Computed values

| Crystal | Space group | System | Functional | Remark | Result |
|---|---|---|---|---|---|
| Ta(NtBu)(NEt2)3 adsorbed on hydroxylated α-Al2O3(0001), with 15.3 bridging OH per nm² | - | non-dissociative adsorption, θ = 0.73 nm⁻² | ωB97M-V//r2SCAN+rVV10 | not checked against measurements | adsorption energy (negative if bound) -1.38 eV |
| vapor-phase SiH3(CF3) splitting into neutral SiH3 and CF3 fragments | - | - | CCSD(T)//ωB97X-D3(BJ) | not checked against measurements | bond dissociation energy at 0 K 3.64 eV |
| aqueous conversion of [MoO2Cl2(OH)(H2O)]⁻ (distorted octahedral, singlet) to [MoO2Cl2(OH)]⁻ (square pyramidal, singlet) | - | water in the balanced reaction taken as liquid | ωB97M-V/SMD//B3LYP-D4 with no outer waters | not checked against measurements | ΔG⦵ at 25 °C 1.3 kJ mol⁻¹ |
| clean Ir(111) | - | reaction MoCl5 → MoCl4* + Cl*, supercell area of 1.02 nm² | rev-vdW-DF2//r2SCAN+rVV10 | not checked against measurements | reaction energy before product desorption, relative to the separated reactants -3.61 eV |
| TiN(111), with a full layer of O in the places of the next N, and H on one O in three | - | O atom (bonded to Ru, and to 2 Ti of the surface) of intact adsorbed RuO4, coverage 1.08 per nm² | r2SCAN on r2SCAN+rVV10 geometries | an idealized termination; partly dissociated, with a bond stretched by over 18%; a bond of the surface opens | ground-state partial charge on O from Bader analysis -1.07 e; final-state partial charge on O from Bader analysis, including the charge of the core hole -0.74 e; extra electrons in the adsorbate's Bader volumes with the core hole relative to the ground state (overestimate of charge transfer) 0.77 |
| copper (Cu) | Fm-3m | decohesion between adjacent (210) planes, fracture between adjacent planes of atoms initially 0.80 Å apart | RPBE on rescaled r2SCAN geometries | not checked against measurements | ideal work of separation to form two surfaces relaxed with (1×1) periodicity 2.74 J m⁻²; unrelaxed work of separation (both surfaces combined) 2.84 J m⁻²; maximum traction under rigid separation (estimated at the r2SCAN peak-traction opening) 17.7 GPa |
| the gas-phase ion-pair formation e⁻ + SnMe3(SiMe3) → SnMe3⁻ + SiMe3⁺ + e⁻ | - | - | PBE0-D3(BJ)//ωB97X-D3(BJ) | not checked against measurements | thermochemical threshold at 0 K 7.63 eV |
| clean Pt(111) | - | reaction Hf(NMe2)4 → Hf(NMe2)3* + NMe2* (Hf(NMe2)4 = tetrakis(dimethylamido)hafnium) at a full inhibitor layer of trimethoxy(propyl)silane (bound by Si(nPr)(OMe)3 → SiC6H15O3* + ½ H2; 1.8 per nm²), supercell area of 1.67 nm² | rev-vdW-DF2//r2SCAN+rVV10 | not checked against measurements | reaction energy before product desorption, relative to the separated reactants -0.23 eV |
| reaction Mo(PF3)6(g) + 9 H2(g) + 6 NH3(g) → Mo(s) + 3 N2(g) + 6 PH3(g) + 18 HF(g) | - | - | optB88-vdW//rev-vdW-DF2 | this method missed its lab check, putting depositions too far uphill | reaction energy (electronic) 17.04 eV; reaction free energy at 200 °C with each gas at 1 bar 7.55 eV; reaction free energy at 300 °C with each gas at 1 bar 5.73 eV; reaction free energy at 400 °C with each gas at 1 bar 3.92 eV |
| Re(0001) whose terrace holds 1.0 Br atoms per nm² | - | etch step *ReBr + *Br → ReBr2(g) (the Re is an adatom, and takes Br from the terrace), cell area 1.05 nm² | rev-vdW-DF2//r2SCAN+rVV10 | not checked against measurements; a higher saddle may lie on the way; the open-shell product is less sure | max_(i<j) (E_j − E_i) along the reaction path, including desorption 6.52 eV |
| isolated slab with 8 metal-atom layers built from bulk ferroelectric Pca21 ZrO2 in the (111) orientation | - | uncapped clean surfaces, c-axis polar | r2SCAN on r2SCAN+rVV10 geometries | not checked against measurements | energy of the parent bulk crystal relative to the bulk monoclinic (P21/c) phase 50.0 meV per cation; ΔE_vac (P+ surface minus P− surface) -2.55 eV |
| Ti2N | P42/mnm | Al migration by the vacancy mechanism, on Ti's site, paired with a vacancy of Ti | RPBE on r2SCAN geometries | not checked against measurements | impurity–vacancy binding energy (positive if attractive) 0.27 eV |